Computed values

1. bare α-Al2O3(0001), I atom (in I3Si; bonded to Si, and to Al of the surface; one of 2 alike) of reacted SiI4 (split into I3Si (on Al and O) and I (on Al)), coverage 0.73 per nm²: HSE06 ΔSCF on r2SCAN+rVV10 geometries (remark: not checked against measurements; other products may be lower) I 3d5/2 core-level shift (CLS) from the line of I bound to Si in gas-phase SiI4 -0.52 eV
2. bare Si(100) p(2×2) surface with tilted dimers, I atom (bonded to Si of the surface) of reacted HI (split into I (on Si) and H (on Si)), at a coverage of 0.85/nm²: r2SCAN ΔSCF on r2SCAN+rVV10 geometries (remark: not checked against measurements; other products may be lower) I 3d5/2 core-level shift (CLS) from the line of I bound to H in gas-phase HI -3.00 eV, I 3d5/2 CLS in the initial-state approximation, relative to I bonded to H in isolated HI molecules -0.19 eV, final-state relaxation contribution to the I 3d5/2 chemical shift from iodine bonded to hydrogen in the free HI molecule -2.81 eV
3. bare Ru(0001) slab, I atom (bonded to 3 Ru of the surface; one of 4 alike) of reacted SiI4 (split into Si (on Ru) and 4 × I (on Ru)), at a coverage of 0.99/nm²: RPBE ΔSCF on r2SCAN+rVV10 geometries (remark: not checked against measurements; other products may be lower) I 3d5/2 core-level shift (CLS) from I bound to Si in gas-phase SiI4 after conversion to the vacuum scale by adding the adsorbate-free surface's work function -1.62 eV